1. decomposition step of surface-bound cyclic C(O)CCH2CHCHCHCHCH to cyclic C(O)CCH2CHCHCCHCH plus adsorbed H on Rh(100): rev-vdW-DF2 (remark: this method missed its lab check) activation barrier from the adsorbed reactant 0.52 eV